Calculations on Sn on P's site in InAlP2 [P-4m2] with r2SCAN with HSE06 band edges (remark: such peaks were too low in GaN; this method missed its lab check on levels) yield an emission maximum assuming radiative electron capture by a center of charge 0 of 1.01 eV.